At the r2SCAN level, Ba2LaGaO5 [Pbcm] shows a r2SCAN electronic dielectric constant of 4.06.

At the DD-r2SCANH with spin-orbit coupling level, Pb3IF5 [P4/nmm] shows a calculated bandgap energy of 3.69 eV.

At the r2SCAN level, LiBe3GaS5 [P1] shows an E_compound − E_competing phases of 35 meV atom⁻¹.

According to r2SCAN, CaSc2GaC [P4/mmm] has a formation energy per atom of -0.44 eV atom⁻¹.